DFT-HSE06 predicts that monoclinic CdZn2BeSeTe3 [#6] (at a pressure of 4 GPa) has a computed smallest direct gap of 1.920 eV.

vdW-DF2 predicts that rhombohedral ZnSnSe2 [#160] (at a pressure of 4 GPa) has a computed smallest direct gap of 0.716 eV.

HSE06+D3(BJ) gives rhombohedral magnesium iodide [#166] a computed smallest direct gap of 4.664 eV.

DFT-HSE06 predicts that tetragonal AlAuSe2 [#122] has a computed smallest direct gap of 1.146 eV.